* AlN(0001) with 0.75 F per top-layer Al atom, surface F atom (bonded to Al; accepting an H bond from O; 0.1 Å below the adsorbate-free surface's top heavy atom) beside intact adsorbed acetylacetone (enol), surface coverage 1.00 nm⁻²: HSE06 ΔSCF on r2SCAN+rVV10 geometries (remark: its lab check passed, but had no case like this; the slab has an unscreened polarization field; the slab's own field lowers the top's lines by roughly 0.55 eV against the substrate's; a bond of the surface opens) binding energy E_b of the fluorine 1s level with respect to the vacuum level of the surface without adsorbates (calibrated to one measured line) 691.43 eV